DFT results

At the LDA level, Ag1 Au1 Sb3 [No. 5] shows a density of states within about 0.2 eV of the Fermi level of 0.435 states/eV per atom.